compound & space group & method & result \\
\hline
Be$_{2}$Pd$_{3}$Sr & P6/mmm, hexagonal & DFT-r2SCAN & electrons per atom (filled shells, Pd 4d) 9.3; band centre from the Fermi level (filled shells, Pd 4d) -3.46 eV \\
GaTlK$_{2}$I$_{4}$ & P2/m, monoclinic & r2SCAN+rVV10 & electrons per atom (filled shells, K 3p) 6.0; band centre from the valence band top (filled shells, K 3p) -13.01 eV; electrons per atom (filled shells, Tl 6s) 2.0; band centre from the valence band top (filled shells, Tl 6s) -3.76 eV; electrons per atom (filled shells, Tl 6p) 1.0; electrons per atom (filled shells, Ga 4s) 2.0 \\
BiBO$_{3}$ (bismuth orthoborate) & Pna2$_{1}$, orthorhombic & DFT-r2SCAN & electrons per atom (filled shells, Bi 6s) 1.8; band centre from the valence band top (filled shells, Bi 6s) -8.03 eV; electrons per atom (filled shells, Bi 6p) 1.3; band centre from the valence band top (filled shells, Bi 6p) -3.77 eV; electrons per atom (filled shells, B 2p) 1.0; band centre from the valence band top (filled shells, B 2p) -4.49 eV \\
argyrodite Ag$_{8}$SiSe$_{6}$ & Pmn2$_{1}$, orthorhombic & DFT-r2SCAN & electrons per atom (filled shells, Ag 4d) 9.9; band centre from the valence band top (filled shells, Ag 4d) -3.63 eV; electrons per atom (filled shells, Si 3p) 2.3; electrons per atom (filled shells, Se 4p) 4.8; band centre from the valence band top (filled shells, Se 4p) -3.01 eV \\
Pb2SnAs2S6 & P-3 & r2SCAN+rVV10 & electrons per atom (filled shells, As 4s) 1.7; band centre from the valence band top (filled shells, As 4s) -11.90 eV; electrons per atom (filled shells, As 4p) 2.8; electrons per atom (filled shells, S 3p) 4.5; band centre from the valence band top (filled shells, S 3p) -3.54 eV \\
Ga$_{3}$Mg$_{5}$Sr$_{2}$ & P$\bar{4}$m2, tetragonal & DFT-r2SCAN & electrons per atom (filled shells, Ga 4s) 1.4; band centre from the Fermi level (filled shells, Ga 4s) -6.19 eV; electrons per atom (filled shells, Ga 4p) 2.9; band centre from the Fermi level (filled shells, Ga 4p) -2.22 eV \\
CH$_{8}$N$_{4}$O$_{4}$S & P$\bar{1}$, triclinic & r2SCAN+rVV10 & electrons per atom (filled shells, C 2p) 1.8; band centre from the valence band top (filled shells, C 2p) -6.10 eV; electrons per atom (filled shells, H 1s) 0.5; band centre from the valence band top (filled shells, H 1s) -7.46 eV; electrons per atom (filled shells, O 2p) 4.9; band centre from the valence band top (filled shells, O 2p) -2.46 eV \\
Sn$_{2}$PtY$_{6}$ & P$\bar{6}$2m, hexagonal & DFT-r2SCAN & electrons per atom (filled shells, Sn 5p) 3.2; band centre from the Fermi level (filled shells, Sn 5p) -2.00 eV \\